Computed values

* a-Si$_{3}$N$_{4}$ surface bearing 4.3 NH$_{2}$ groups and 4.3 NH groups per nm², reaction Ru(tmm)(CO)3 → Ru(tmm)(CO)2* + CO (Ru(tmm)(CO)3 = tricarbonyl(trimethylenemethane)ruthenium) at a full inhibitor layer of butylamine (bound by BuNH2 → C4H11N*; 1.7 per nm²), less one molecule per cell,, 1.16 nm² cell, gas at 10 Pa: transition-state theory on optB88-vdW//r²SCAN+rVV10 (remark: not checked against measurements; a lower path may exist; an unconfirmed saddle; its edge-sharing tetrahedra may be unusually reactive; one patch of a glass that a learned potential made; other bonds change too; the slab has a lower form; the top may be a constrained point on the way into the layer; with estimated vibrations) log10 of the net rate per site in s⁻¹, ignoring competing reactions (150 °C) -8.3, log10 of the net rate per site in s⁻¹, ignoring competing reactions (250 °C) -6.8, log10 of the net rate per site in s⁻¹, ignoring competing reactions (350 °C) -5.7
* a-SiO$_{2}$ with a surface OH coverage of 4.1 per nm², reaction C5H9O2* + H2 → tBuCOOH + H* at a full inhibitor layer of pivalic acid (bound by tBuCOOH + OH* → C5H9O2* + H2O; 2.8 per nm²), 1.45 nm² cell, gas at 10 Pa: transition-state theory on ωB97M-V//r²SCAN+rVV10 (remark: r2SCAN+rVV10 missed its lab check on layers' densities and losses; one patch of a glass that a learned potential made; the loss may only thin the layer; the slab has a lower form) log10 of the net rate per site in s⁻¹, ignoring competing reactions (150 °C) -21.7, log10 of the net rate per site in s⁻¹, ignoring competing reactions (250 °C) -17.2, log10 of the net rate per site in s⁻¹, ignoring competing reactions (350 °C) -14.1, log10 of the net rate per site in s⁻¹, ignoring competing reactions (450 °C) -11.8
* bare W(110) surface, reaction Hf(NMe2)4 → C8H23HfN4* + H* (by C-H scission; Hf(NMe2)4 = tetrakis(dimethylamido)hafnium) at a full inhibitor layer of ethanol (bound by EtOH → C2H5O* + ½ H2; 6.7 per nm²), less one molecule per cell,, 1.48 nm² cell, gas at 10 Pa: transition-state theory on optB88-vdW//r²SCAN+rVV10 (remark: not checked against measurements; assumes that the H is carried off; its electronic state is in doubt; the reference layer relaxed to a lower form; with estimated vibrations) log10 of the net rate per site in s⁻¹, ignoring competing reactions (150 °C) -12.7, log10 of the net rate per site in s⁻¹, ignoring competing reactions (250 °C) -11.6, log10 of the net rate per site in s⁻¹, ignoring competing reactions (350 °C) -10.8
* bare Ru(0001) surface, reaction HfCp2Cl2 → Hf(C5H5)2Cl* + Cl* (HfCp2Cl2 = dichlorobis(cyclopentadienyl)hafnium) at a full inhibitor layer of aniline (bound by aniline → C6H6N* + ½ H2; 1.9 per nm²), less one molecule per cell,, 1.57 nm² cell, gas at 10 Pa: transition-state theory on rev-vdW-DF2//r²SCAN+rVV10 (remark: not checked against measurements; an unconfirmed saddle; with estimated vibrations) log10 of the net rate per site in s⁻¹, ignoring competing reactions (150 °C) 4.0, log10 of the net rate per site in s⁻¹, ignoring competing reactions (250 °C) 1.9, log10 of the net rate per site in s⁻¹, ignoring competing reactions (350 °C) -0.7